Computed values

When the aqueous cleavage of the Ge-O bond of Ge(GeH3)3-OGeH3 (a cluster model of germanium's native oxide) by H2O2 (keeping its O-O bond) (3 further explicit waters, etchant at 1 mol/L, direct path with no adduct) is calculated with ωB97M-V/C-PCM//B3LYP-D4 (remark: this method missed its lab check; no saddle was found, so a constrained structure stands in for it), the Gibbs energy of the transition state relative to the separated reactants (Ge-O forms and Ge-O breaks, 25 °C) is 137.2 kJ/mol.
When the aqueous cleavage of the Si-Br bond of Si(SiH3)3-Br (a cluster model of silicon after a halogen's etch) by F⁻ (no further explicit waters, etchant at 1 mol/L, direct path with no adduct) is calculated with DLPNO-CCSD(T)/CBS//B3LYP-D4 plus ωB97M-V/SMD solvation (remark: this method missed its lab check; no saddle was found, so a constrained structure stands in for it; with so few waters the separated reactants lie too high, so the etchant seems too reactive), the Gibbs free energy of the transition state (Si–F formation, Si–Br cleavage) relative to the separated reactants at 25 °C is 21.6 kJ/mol.
We ran ωB97M-V/SMD//B3LYP-D4 on the aqueous acid etch step on an oxidized Ti nitride surface (cluster Ti(OH)₃-NHTi(OH)₃, Ti-N bond hydrolyzed with H₃O⁺) (3 further explicit waters, etchant at 1 mol/L, hydrolysis) (remark: this method missed its lab check; no saddle was found, so a constrained structure stands in for it; includes the metal's uptake of water; the metal may hold too few waters; forms with a further bridge, which can be much lower, were left out) and found that its G(TS) − ΣG(isolated reactants) for Ti–N bond cleavage at 25 °C is -17.1 kJ/mol.
When Si(CH₃)₂(OH)–OSiH₃ + HF·H₃O⁺ (aqueous Si–O cleavage, low-k OSG cluster model) (3 further explicit waters, etchant at 1 mol/L, its parts already together, direct path with no adduct) is calculated with r2SCAN-D4/SMD//B3LYP-D4 (remark: this method missed its lab check), the G_rel of the TS (Si–F formation + Si–O scission + 2 H transfers, 25 °C, zero at isolated reactants) is 85.6 kJ/mol.
When the aqueous oxidation of the Si-H bond of Si-H on the dimer of a nine-atom cage cut from Si(100) and capped with H (a cluster model of silicon) by H2O2 with HCl (3 further explicit waters, etchant at 1 mol/L, its parts already together, one-step oxidation) is calculated with ωB97M-V/C-PCM//B3LYP-D4 (remark: this method missed its lab check; probably too high, as this functional overestimates saddles with a long O-O bond), the GTS − G_reactants (separated reactants) for forming Si-O and H-O, breaking Si-H and O-O and transferring H, at 25 °C is 133.6 kJ/mol.